First-principles data

Compound & System & Method & Remark & Piezoelectric coupling coefficient k$_{t}$^2 [%] \\
\hline
wurtzite AlN alloyed with Zn and Hf at 16.7% and 16.7% of the cation sites, respectively & (0001) film, biaxial strain ε = -1%, one quasi-random cation arrangement in an Al$_{32}$Zn$_{8}$Hf$_{8}$N$_{48}$ cell & r2SCAN & the same calculation in r2SCAN+rVV10 missed its lab check & 9.0 \\